DFT results

We ran transition-state theory on RPBE//r2SCAN+rVV10 on the etch step (*Si)2(*SiH)SiH + H2(g) → (*Si)(*SiH)SiH2 + *SiH (H2 breaking the Si-Si back bond) on Si(100)-(2×1), with one H on each dimer atom (1.18 nm² cell) (remark: r2SCAN+rVV10 missed its lab check on barriers) and found that its log10 of the rate of passing over the activation barrier in s⁻¹ per available site, gas reactant at 1 Torr, 25 °C is -40.7, its log10 of the rate of passing over the activation barrier in s⁻¹ per available site, gas reactant at 1 Torr, 250 °C is -21.5 and its log10 of the rate of passing over the activation barrier in s⁻¹ per available site, gas reactant at 1 Torr, 600 °C is -11.3.